First-principles data

crystal & symmetry & case & measured & functional & remark & electron affinity [eV] \\
\hline
Ge2SeTe & P21/m & isolated sheet, 1 layer & - & rev-vdW-DF2 & - & 3.85 \\
Sn2GeSi & R3m & (11-20) surface plane, 4.2 Å film, hydrogen-capped & - & PW91 & - & 3.35 \\
Pb3Se2Te & C2/c & (010) surface plane, 13.2 Å film & - & GGA-PBEsol & - & 4.14 \\
InAlPSb & R3m & (11-20) surface plane, 10.7 Å film & - & DFT-LDA & - & 4.48 \\
melilite-type La2Si3N4O3 & - & (100) surface plane, 7.8 Å film & - & GGA-PBE & - & 1.89 \\
MgZnF4 & Cmmm & (100) surface plane, 10.1 Å film & - & HSE06@PBE & - & 4.21 \\
scacchite (MnCl2) & - & isolated sheet, 3 layers & - & r²SCAN & not the ground state & 4.08 \\
GaAlPSb & R3m & (11-20) surface plane, 8.3 Å film & - & GGA-PBE & - & 4.05 \\
MoSe2 & - & isolated sheet & - & DFT-LDA & - & 4.00 \\
Pb3Sn2S5 & C2/m & (010) surface, 5.8 Å film & - & r²SCAN & - & 2.69 \\
La2OS2 & Pnma & (010) surface plane, 6.1 Å film & - & GGA-PBE & - & 2.69 \\
α-SnO & P4/nmm & sheet, 4 layers & SnO (P4/nmm): electron affinity = 3.8 eV (printed film about 4 nm thick, UPS) & PBE+D3 & - & 3.94 \\